r2SCAN, of the electrons alone gives Ga2S3 (R-3m) an optical anisotropy Δn of 0.366 and a refraction index of 2.894. Experiment gives Ga2S3 (β, monoclinic, Cc) a size of the birefringence of 0.0239 (single crystal). a learned potential, harmonic, on a structure that the potential relaxed and DFT didn't gives PdBi (Cmcm) a frequency of the softest zone-centre optic mode with a machine-learning interatomic potential (negative when imaginary) of 57 cm-1, an ω_max(Γ) (MLIP, no LO-TO splitting) of 145 cm-1, a MLIP-predicted frequency of the softest cell-doubling mode (negative for an unstable mode) of -47 cm-1, a frequency of the most unstable phonon mode with a machine-learned interatomic potential (negative, or 0 if all modes are stable) of -47 cm-1 and a maximum phonon frequency (machine-learning potential) of 149 cm-1. DFT (r2SCAN) gives ZnPd₂Ca₂ (Immm, no. 71) a room-temperature resistivity of 9.1 micro-ohm cm. G0W0 with spin-orbit coupling gives lead(II) tellurite (P2₁/c, no. 14) a theoretical E_g of 4.10 eV. DFT (r2SCAN) gives AuK₇C₅₈ (P2/m, no. 10) a formation energy from the elements of -0.02 eV atom⁻¹. r2SCAN+rVV10, for the best-conducting or the mean polarisation gives Ni₂YKTe₄ (P4mm, no. 99) a lowest plasmon energy (best-conducting or mean polarization) of 15.82 eV. DFT (PBEsol) gives zircon scandium orthovanadate a static k value of 17.9. DFT (r2SCAN) gives RhGaO₃ (Pna2₁, no. 33) a mass per unit volume of 7.47 g cm⁻³ and an atomisation energy per atom of 4.80 eV atom⁻¹. hybrid DFT (HSE06) gives BiI₂Br (Immm, no. 71) a theoretical minimum vertical gap between the valence and conduction bands of 1.76 eV. DFT (r2SCAN) predicts that L12 Mn3Rh (Pm-3m) has a mass per unit volume of 7.91 g cm⁻³, an atomisation energy per atom of 4.11 eV atom⁻¹ and a density of states at the Fermi level of 0.36 per eV per atom. DFT (PBEsol) predicts that zirconium disilicide (Cmcm, no. 63) (wavelength: 633, thickness: 10) has a smallest principal plasma frequency ħω_p of 2.59 eV, a second-largest principal plasma energy ħω_p as a fraction of the largest of 0.92, a R at 633 nm of 54 %, a −ε′/ε″ (633 nm) of 0.00, a CIELAB lightness of 79 and a CIELAB a* of -1. isotropic Eliashberg theory in PBEsol predicts that AcAuHg (P-6m2) has an isotropic Eliashberg T_c of 0.3 K.